Calculations on the dissociation of adsorbed CH3NH into adsorbed CH3N and H on Ru(10-11) with harmonic transition-state theory on RPBE//rev-vdW-DF2 yield a log10(k_1/s⁻¹), forward step, T = 200 °C of 6.9, a log10(k_1/s⁻¹), forward step, T = 300 °C of 8.1, a log10(k_1/s⁻¹), forward step, T = 400 °C of 8.9 and a log10 of the reverse rate constant in s⁻¹ at 300 °C, per site at unit coverages of 0.4.